First-principles data

PW6B95-D3(BJ)//ωB97X-D3(BJ) gives the pre-reactive complex of the abstraction WCl₆ + SiCl₃ → WCl₅ + SiCl₄ in the gas phase (spin-1/2 state) (remark: not checked against measurements; strong spin-orbit coupling is left out) an enthalpy at 298 K relative to the separated reactants of -15.2 kJ/mol.

PW6B95-D3(BJ)//ωB97X-D3(BJ) gives the exit-channel complex of the gas-phase InCl₃ + BH₃ → InHCl₂ + BH₂Cl ligand exchange (multiplicity: singlet) (remark: not checked against measurements) an enthalpy at 298 K relative to the separated reactants of -81.3 kJ/mol.

ωB97M-V//ωB97X-D3(BJ) predicts that the product complex of the gas-phase reaction SiCl3(CH2CH2CH3) + Si(OCH3)(OSiH3)3 → SiCl2(OCH3)(CH2CH2CH3) + SiCl(OSiH3)3 (singlet; second reactant: a molecular model of a methoxy group; surface modeled: silica) (remark: not checked against measurements) has an enthalpy at 298 K relative to the separated reactants of -37.6 kJ/mol.

r2SCAN-D4//ωB97X-D3(BJ) predicts that an intermediate of the gas-phase oxidative addition Ru(Me-amd)2(CO) + H2 → RuH2(Me-amd)2(CO) (singlet, with both the old and the new bonds; Me-amd: N,N'-dimethylacetamidinate) (remark: not checked against measurements) has an enthalpy at 298 K relative to the separated reactants of -64.6 kJ/mol.

r2SCAN-D4//ωB97X-D3(BJ) predicts that the reactant complex of the gas-phase reaction Si(CH3)3(OCH3) + Si(O)(OSiH3)2 → Si(CH3)3(OSi(OCH3)(OSiH3)2) (singlet; second reactant: a molecular model of a silanone, which is an Si=O; surface modeled: silica) (remark: not checked against measurements) has an enthalpy at 298 K relative to the separated reactants of -138.8 kJ/mol.

ωB97M-V//ωB97X-D3(BJ) gives the post-reaction complex of the gas-phase protolysis NbF₅ + HCl → NbClF₄ + HF (multiplicity: singlet) (remark: not checked against measurements) an enthalpy at 298 K relative to the separated reactants of 1.2 kJ/mol.

PW6B95-D3(BJ)//ωB97X-D3(BJ) gives the reactant complex of the gas-phase reaction MoOF4 + Si(OH)2(OSiH3)2 → MoO(OSi(OH)(OSiH3)2)F3 + HF (singlet; second reactant: a molecular model of a geminal silanol; surface modeled: silica) (remark: not checked against measurements) an enthalpy at 298 K relative to the separated reactants of -74.8 kJ/mol.

PBE0-D3(BJ)//ωB97X-D3(BJ) gives the product complex of the gas-phase silylation Nb(N(CH3)2)5 + SiH4 → Nb(N(CH3)2)4(SiH3) + HN(CH3)2 (singlet) (remark: not checked against measurements) an enthalpy at 298 K relative to the separated reactants of 13.3 kJ/mol.

PW6B95-D3(BJ)//ωB97X-D3(BJ) (ωB97X-V for some structures) gives an intermediate species in the vapor-phase ligand exchange of WOF₄ with AlH(CH₃)₂ producing WH(O)F₃ and Al(CH₃)₂F (2S+1 = 1, both reactant-side and product-side bonds present) (remark: not checked against measurements) an enthalpy at 298 K relative to the separated reactants of -143.5 kJ/mol.

ωB97M-V//ωB97X-D3(BJ) gives the reactant complex of the gas-phase abstraction Al(CH3CH(CH3)O)(CH3)2 + CH3 → Al(CH3C(CH3)O)(CH3)2 + CH4 (doublet) (remark: not checked against measurements) an enthalpy at 298 K relative to the separated reactants of -22.8 kJ/mol.

ωB97M-V//ωB97X-D3(BJ) gives the product complex of the gas-phase reaction CH3CH2OH + Si(O)(OSiH3)3 → CH2CH2OH + Si(OH)(OSiH3)3 (doublet; second reactant: a molecular model of a non-bridging oxygen, which is an Si-O radical; surface modeled: silica) (remark: not checked against measurements) an enthalpy at 298 K relative to the separated reactants of -117.8 kJ/mol.

r2SCAN-D4//ωB97X-D3(BJ) gives the reactant complex of the gas-phase oxidative addition Ru(tmm)(CO)2 + NH3 → RuH(NH2)(tmm)(CO)2 (singlet; tmm: trimethylenemethane) (remark: not checked against measurements) an enthalpy at 298 K relative to the separated reactants of -120.7 kJ/mol.

PW6B95-D3(BJ)//ωB97X-D3(BJ) gives the product complex of the gas-phase silylation MoO2F2 + SiHCl3 → MoO2(SiCl3)F + HF (singlet) (remark: not checked against measurements) an enthalpy at 298 K relative to the separated reactants of 82.3 kJ/mol.

PBE0-D3(BJ)//ωB97X-D3(BJ) predicts that a reaction intermediate of RhCl₃ + H₂ → RhH₂Cl₃ (oxidative addition, gas phase) (2S+1 = 1, both reactant-side and product-side bonds present) (remark: not checked against measurements; a ground state's spin is unsure) has an enthalpy at 298 K relative to the separated reactants of -31.8 kJ/mol.

r2SCAN-D4//ωB97X-D3(BJ) predicts that an intermediate species in the vapor-phase ligand exchange of NbF₅ with AlCl₃ producing NbClF₄ and AlCl₂F (2S+1 = 1, both reactant-side and product-side bonds present) (remark: not checked against measurements) has an enthalpy at 298 K relative to the separated reactants of -119.2 kJ/mol.

PW6B95-D3(BJ)//ωB97X-D3(BJ) predicts that the product complex of the gas-phase protolysis Al(CH3CH(CH3)O)(CH3)2 + HCOOH → Al(HCOO)(CH3)2 + CH3CH(CH3)OH (multiplicity: singlet) (remark: not checked against measurements) has an enthalpy at 298 K relative to the separated reactants of -152.0 kJ/mol.

PBE0-D3(BJ)//ωB97X-D3(BJ) predicts that the pre-reaction complex of the gas-phase oxidative addition MoCl₄ + H₂O → MoH(OH)Cl₄ (on the triplet surface) (remark: not checked against measurements) has an enthalpy at 298 K relative to the separated reactants of -58.8 kJ/mol.

PW6B95-D3(BJ)//ωB97X-D3(BJ) gives the reactant complex of the gas-phase ligand exchange Ni(tmeda)Cl2 + AlH(CH3)2 → NiH(tmeda)Cl + Al(CH3)2Cl (triplet; tmeda: tetramethylethylenediamine) (remark: not checked against measurements) an enthalpy at 298 K relative to the separated reactants of -90.5 kJ/mol.

PW6B95-D3(BJ)//ωB97X-D3(BJ) predicts that the reactant complex of the gas-phase reaction HfCp2Cl2 + SiH3OH → Hf(OSiH3)Cp2Cl + HCl (singlet; second reactant: a molecular model of a lone silanol, in its smallest model; surface modeled: silica) (remark: not checked against measurements) has an enthalpy at 298 K relative to the separated reactants of -28.2 kJ/mol.

r2SCAN-D4//ωB97X-D3(BJ) predicts that the pre-reaction adduct for gas-phase formation of NH₃ and Si(OSiH₃)₃(OCH₂CH₃) from CH₃CH₂OH and Si(NH₂)(OSiH₃)₃ (singlet; second reactant: a molecular model of an amino group on oxide; surface modeled: silicon oxynitride) (remark: not checked against measurements) has an enthalpy at 298 K relative to the separated reactants of -32.5 kJ/mol.

r2SCAN-D4//ωB97X-D3(BJ) predicts that an intermediate species in the vapor-phase ligand exchange of TiF₄ with Al(C₂H₅)₃ producing Ti(C₂H₅)F₃ and Al(C₂H₅)₂F (2S+1 = 1, both reactant-side and product-side bonds present) (remark: not checked against measurements) has an enthalpy at 298 K relative to the separated reactants of -74.5 kJ/mol.

PBE0-D3(BJ)//ωB97X-D3(BJ) predicts that the prereaction complex for the ligand exchange WCl₅(g) + Zn(C₂H₅)₂(g) → W(C₂H₅)Cl₄(g) + Zn(C₂H₅)Cl(g) (spin-1/2 state) (remark: not checked against measurements; strong spin-orbit coupling is left out) has an enthalpy at 298 K relative to the separated reactants of -23.1 kJ/mol.

PW6B95-D3(BJ)//ωB97X-D3(BJ) gives the pre-reactive complex of the abstraction TaF₅ + CH₃ → TaF₄ + CH₃F in the gas phase (spin-1/2 state) (remark: not checked against measurements; strong spin-orbit coupling is left out) an enthalpy at 298 K relative to the separated reactants of -27.4 kJ/mol.

PW6B95-D3(BJ)//ωB97X-D3(BJ) (ωB97X-V for some structures) predicts that the reactant complex of the gas-phase ligand exchange MoO2(acac)2 + AlH3 → MoH(O)2(acac) + AlH2(acac) (singlet; acac: acetylacetonate) (remark: not checked against measurements) has an enthalpy at 298 K relative to the separated reactants of -119.2 kJ/mol.